Calculated properties

Y6MoO12 (R-3, No. 148) was studied in hybrid DFT (HSE06), where its computed smallest direct gap equals 3.72 eV.